DFT results

Within HSE06, interstitial O in amorphous In-Ga-Zn oxide (In:Ga:Zn = 4:1:1) (remark: a learned potential made the glass; not checked against measurements, and a related check on crystals missed) is found to have a site-to-site variation (standard deviation) of the 0/-2 defect level of 0.25 eV and an RMS deviation of E(0/-2) − E<sub>V</sub> from its site average of 0.23 eV.

a V_O+2H complex in a-InGaZnO (In:Ga:Zn = 1:4:1) was studied in HSE06 (relaxed in HSE06) (remark: a learned potential made the glass; not checked against measurements; the RPA puts such levels lower in energy), where its site-to-site variation (standard deviation) of the +2/0 defect level equals 0.33 eV and its site-to-site standard deviation of the +2/0 thermodynamic transition level, allowing any energy-lowering hop in each charge state equals 0.26 eV.

interstitial H in amorphous InGaZnO<sub>4</sub> (cooling rate of 3 × 10¹² K/s) was studied in r2SCAN (remark: a learned potential made the glass; not checked against measurements; the RPA puts such levels lower in energy), where its standard deviation of ε(+1/-1) across sites (hydride only for q = -1) equals 0.16 eV.

a V_O+2H complex in a-InZnO (In:Zn = 1:5) was studied in HSE06 (relaxed in HSE06) (remark: a learned potential made the glass; not checked against measurements; the RPA puts such levels lower in energy), where its site-to-site variation (standard deviation) of the +2/0 defect level equals 0.15 eV and its site-to-site standard deviation of the +2/0 thermodynamic transition level, allowing any energy-lowering hop in each charge state equals 0.15 eV.

Within DD-PBE0, an O vacancy holding one H in amorphous In-Ga-Zn oxide (In:Ga:Zn = 1:1:2) (remark: a learned potential made the glass; not checked against measurements; some of its traps are shallow in r2SCAN, and may ionise in a larger cell) is found to have a site-to-site variation (standard deviation) of the +1/-1 defect level of 0.26 eV and a site-to-site standard deviation of the +1/-1 thermodynamic transition level, allowing any energy-lowering hop in each charge state of 0.29 eV.

Within HSE06 (relaxed in HSE06), an O vacancy in amorphous In-Ga oxide (In:Ga = 1:1) (remark: a learned potential made the glass; not checked against measurements; the RPA puts such levels lower in energy; some of its traps are shallow in r2SCAN, and may ionise in a larger cell) is found to have a site-to-site variation (standard deviation) of the +2/0 defect level of 0.43 eV, a site-to-site standard deviation of the +2/0 thermodynamic transition level, allowing any energy-lowering hop in each charge state of 0.40 eV and a σ of ε(+2/0) over sites, both charges on the same site of 0.36 eV.

Within HSE06, O-vacancy defect in an a-In-Zn-O film composition of In:Zn = 1:3 (atomic) (remark: a learned potential made the glass; not checked against measurements; the RPA puts such levels lower in energy; leaves out sites that trap nothing; some of its traps are shallow in r2SCAN, and may ionise in a larger cell) is found to have a site-to-site variation (standard deviation) of the +2/0 defect level of 0.30 eV, a site-to-site standard deviation of the +2/0 thermodynamic transition level, allowing any energy-lowering hop in each charge state of 0.28 eV and a σ of ε(+2/0) over sites, both charges on the same site of 0.22 eV.

the O-site N dopant in amorphous InGaZnO (In/Ga/Zn = 2/1/2) was studied in HSE06 (remark: a learned potential made the glass; not checked against measurements, and a related check on crystals missed; a single hole may be bound too weakly), where its site-to-site variation (standard deviation) of the +1/0 defect level equals 0.41 eV, its site-to-site variation (standard deviation) of the 0/-1 defect level equals 0.36 eV, its RMS deviation of E(+1/0) − E<sub>V</sub> from its site average equals 0.43 eV and its RMS deviation of E(0/-1) − E<sub>V</sub> from its site average equals 0.37 eV.

Within HSE06, the O-site F dopant in amorphous InGaZnO (In/Ga/Zn = 3/2/1) (remark: a learned potential made the glass; not checked against measurements; some of its traps are shallow in r2SCAN, and may ionise in a larger cell) is found to have a site-to-site variation (standard deviation) of the +1/-1 defect level of 0.29 eV.

Within DD-PBE0, N on O's site in amorphous In-Zn oxide (In:Zn = 2:1) (remark: a learned potential made the glass; not checked against measurements, and a related check on crystals missed; a single hole may be bound too weakly) is found to have a site-to-site variation (standard deviation) of the +1/0 defect level of 0.47 eV, a site-to-site variation (standard deviation) of the 0/-1 defect level of 0.29 eV, an RMS deviation of E(+1/0) − E<sub>V</sub> from its site average of 0.45 eV and an RMS deviation of E(0/-1) − E<sub>V</sub> from its site average of 0.29 eV.

N_O in amorphous In-Zn oxide (In:Zn = 1:1) was studied in DD-PBE0 (remark: a learned potential made the glass; not checked against measurements, and a related check on crystals missed; a single hole may be bound too weakly), where its site-to-site variation (standard deviation) of the +1/0 defect level equals 0.43 eV, its site-to-site variation (standard deviation) of the 0/-1 defect level equals 0.27 eV, its RMS deviation of E(+1/0) − E<sub>V</sub> from its site average equals 0.46 eV and its RMS deviation of E(0/-1) − E<sub>V</sub> from its site average equals 0.31 eV.

Within HSE06 (relaxed in HSE06), the O-site F dopant in amorphous InGaZnO (In/Ga/Zn = 2/2/1) (remark: a learned potential made the glass; not checked against measurements; some sites trap no further electrons; some of its traps are shallow in r2SCAN, and may ionise in a larger cell) is found to have a site-to-site variation (standard deviation) of the +1/-1 defect level of 0.26 eV.